DFT results

formula  space group  case  theory  remark  result
FrCs3Br4  Cmmm  -0.75% biaxial strain in the (010) plane  r²SCAN  -  volume 49 Å³/atom
Ag2CdSe4  I41/a  at 2 GPa  rMS-RPBEl  doubtful: the cell's symmetry or starting geometry may have kept it from a lower structure  density of states within about 0.4 eV of the Fermi level 0.312 states/eV per atom
SrNiAuZn  R3m  -  LDA  doubtful: it includes the strain energy of another functional's geometry  energy of formation -0.3 eV/atom
ordered BaGa2Te2.5Se1.5  Pm  -  r²SCAN  -  calculated band gap 1.3 eV
Li2AuSi  F-43m  on the lattice of Li2AuGe  LDA  -  density of states within about 0.2 eV of the Fermi level 0.271 states/eV per atom; mean Fermi velocity 9.317 10⁵ m/s
L12 VPd3  -  +2.4% biaxial strain in the (111) plane  r²SCAN  not the ground state; without LO-TO splitting  top optical phonon 205 cm-1
elpasolite Cs2KCuF6  -  -0.8% biaxial strain in the (111) plane  HSE12  -  lowest optical phonon at the zone centre (negative if imaginary) 64.12 cm⁻¹
ordered In0.25Ga0.75P0.5As0.5  P3m1  at 1 GPa  GFN1-xTB (tight binding)  without LO-TO splitting  top optical phonon 361 cm-1